DFT results

* CrCo₅As (space group P4/mmm, #123), Ni on the Co site (Ni_Co) (12-fold site), substitution level 1/20: TM (remark: doubtful: it includes the strain energy of another functional's geometry) energy of substitution -0.06 eV
* chalcopyrite zinc tin diarsenide, Mg on the Zn site (Mg_Zn), substitution level 1/8: PET-OMAD-S+D3(BJ) (machine-learned potential) energy of substitution -0.41 eV
* L12 TiIr₃ (space group Pm3̄m, #221), In on the Ir site (In_Ir), substitution level 1/24: DFT-PBEsol energy of substitution 0.88 eV
* Nb₃S₄ (space group P6₃/m, #176), Sn on the Nb site (Sn_Nb), substitution level 1/12: PET-OMat-S (machine-learned potential) energy of substitution 3.45 eV